Simulation summary

Within B3PW91, MgHg3SeTe3 (space group R3m) (on the lattice of CdHg3SeTe3) is found to have a calculated electronic band gap of 0.9 eV.

BaCaTe2 (space group P4/mmm) was studied in DFT-PBEsol, where its formation enthalpy equals -1.6 eV/atom.

ScIn2AlN4 (space group Cmmm) was studied in DFT-PBEsol (remark: doubtful: two programs disagree under PBEsol), where its harmonic mean of the directional hole effective masses equals 0.591 mₑ.

GaAlB2N4 (space group Amm2) (-0.75% biaxial strain in the (001) plane) was studied in DFT-HSE06, where its calculated electronic band gap equals 4.3 eV.

ordered CaS0.5Se0.5 (space group R-3m) was studied in OFR2, where its calculated E_g^dir equals 3.085 eV.

MgNi2Al (space group P4/mmm) (+2.25% uniaxial strain along [110]) was studied in DFT-PBEsol, where its volume equals 13 Å3/atom.

Within AM05, Cu2Co2PtNi (space group P4/mmm) is found to have a volume of 12 Å3/atom.

Nb2Mo2CN3 (space group P3m1) was studied in DFT-r2SCAN, where its bulk resistivity at room temperature equals 21 μΩ·cm.